Computed values

According to r2SCAN shifted to the HSE06 gap, BaAg2GaF8 (P-1) has a theoretical onset above band gap of 0.04 eV, an onset of direct absorption at 10 per μm of 0.82 eV, a direct absorption at 589 nm of 1.5 per μm and an efficiency of an ideal solar cell 0.5 μm thick by direct absorption of 16.1 %.

At the r2SCAN level, Al1 Hf1 Mg14 (Amm2, No. 38) shows a states at Fermi level with spin-orbit coupling of 0.45 per eV per atom and a cohesive energy with spin-orbit coupling of 2.07 eV/atom.

At the r2SCAN level, In1 Pd6 Sc1 (P4/mmm, No. 123) shows a unscreened plasma energy of free electrons of 4.24 eV, a least unscreened plasma energy over polarisations of 3.82 eV, a lowest plasmon of 9.07 eV, a sunlight absorbed by an opaque piece of 40 %, a daylight through a 10 nm film of 14 % and a width of hyperbolic range of 0.00 eV.

According to r2SCAN, half-Heusler TiNiSi has a nearest neighbours (Ni–Si) of 2.40 Å and a nearest neighbours (Ti–Ni) of 2.40 Å.

At the r2SCAN level, O2 Rb1 Sc1 (P6₃/mmc, No. 194) shows an electron density of states mass of 1.6 m_e, an effective density of conduction states at 300 K of 4.9e+19 per cm³, a distance to the next conduction band of 0.43 eV, a hole mass of 3.1 m_e, a hole density of states mass of 10 m_e and an effective density of valence states at 300 K of 8.3e+20 per cm³.

At the r2SCAN level, Hf3Se4 (P63/m) shows a bulk modulus of 68 GPa.

According to GW (G₀W₀@HSE06), Si2BAs (I-42d) has a theoretical band gap of 0.90 eV.

At the r2SCAN+rVV10 level, LaY3Te4 (Cmmm) (remark: metallic, and in good metals electrons carry most of the heat) shows a bulk over shear modulus of 2.63, a longitudinal sound speed of 3.98 km/s, a transverse sound speed of 2.00 km/s, a mean sound speed of 2.24 km/s, a Debye temperature of 215 K and a minimum lattice thermal conductivity of 0.46 W/(m K).